First-principles data

compound  symmetry  case  theory  remark  result
Tl2AgTaS4  C2/c  -  HSE  -  calculated least direct gap 3.14 eV
Cu2S  P4_32_12  -  r²SCAN  the crystal is unstable  energy to give off solid S 0.59 eV per S atom
KMnO2  Pmn2_1  -  GGA-PBEsol  -  largest atomic moment 2.94 μB; magnetisation 0.00 T; lead of parallel spins over the best other order -142 meV per magnetic atom
Rb2O  R-3m  -  rev-vdW-DF2  -  exfoliation energy 7.2 meV/Å²
CsK3Pd2H4  P4/mmm  gap: HSE06, wavelength: 589, thickness: 500  r2SCAN with independent particles and HSE06's gap  -  electronic permittivity by independent particles 4.92
Dy6O8(O2)  C2/m  -  r²SCAN  4f levels left out  calculated band gap 4.35 eV
Ca2LaH7  Immm  -  r²SCAN  -  density 3.02 g/cm³; energy above competing phases 57 meV/atom; cohesive energy 3.07 eV/atom
HgPtCl6  R-3  -  r2SCAN+rVV10  -  net moment 0.00 μB/atom